DFT results

Crystal  Space group  Case  Functional  Remark  Result
CaYS$_{2}$  P4/mmm  -  r²SCAN+rVV10  -  electronic density of states near the Fermi level (within about 0.2 eV) 0.277 states/eV per atom; mean Fermi velocity ⟨v$_{F}$⟩ 8.173 10⁵ m/s
RuPdGa$_{2}$(110)  Fm$\bar{3}$m  10.7 Å film  HSEsol  doubtful  electronic density of states near the Fermi level (within about 0.2 eV) 0.274 states/eV per atom
CrMn$_{2}$C(110)  Cmcm  7.6 Å film  PBEsol  doubtful  electronic density of states near the Fermi level (within about 0.2 eV) 0.950 states/eV per atom; spin polarization near E$_{F}$ -2.23 %; highest spin moment of any atom 3.158 μ_B
W$_{2}$IrPt  P4/mmm  -  OFR2  -  electronic density of states near the Fermi level (within about 0.2 eV) 0.576 states/eV per atom; mean Fermi velocity ⟨v$_{F}$⟩ 4.969 10⁵ m/s
Ir4Rh3  I4/mmm  -  PBEsol  -  electronic density of states near the Fermi level (within about 0.2 eV) 0.985 states/eV per atom
ZrCoGa$_{2}$  Cmcm  -  HSE06  -  electronic density of states near the Fermi level (within about 0.2 eV) 0.369 states/eV per atom
TiCoSn(11$\bar{2}$0)  P6$_{3}$/mmc  8.8 Å film  LDA  -  electronic density of states near the Fermi level (within about 0.2 eV) 1.106 states/eV per atom
TaMn$_{2}$Si  Fm$\bar{3}$m  -  r2SCAN  -  electronic density of states near the Fermi level (within about 0.2 eV) 0.641 states/eV per atom; mean Fermi velocity ⟨v$_{F}$⟩ 2.587 10⁵ m/s; spin polarization near E$_{F}$ -98.73 %; highest spin moment of any atom 0.650 μ_B
V$_{4}$Mo$_{3}$  R$\bar{3}$m  -  r2SCAN  -  electronic density of states near the Fermi level (within about 0.2 eV) 0.868 states/eV per atom
ScNi$_{2}$Ge$_{2}$  I4/mmm  -  r2SCAN  -  electronic density of states near the Fermi level (within about 0.2 eV) 0.706 states/eV per atom
Rh7Ni2  P-31m  (0001) surface, 12.8 Å film  PBEsol  -  electronic density of states near the Fermi level (within about 0.2 eV) 1.638 states/eV per atom; spin polarization near E$_{F}$ -6.56 %; highest spin moment of any atom 0.618 μ_B
CuAu$_{5}$Sn$_{4}$  -  (110) film, about 12 Å thick, with Ag for the outermost Sn  vdW-DF2  -  electronic density of states near the Fermi level (within about 0.2 eV) 0.389 states/eV per atom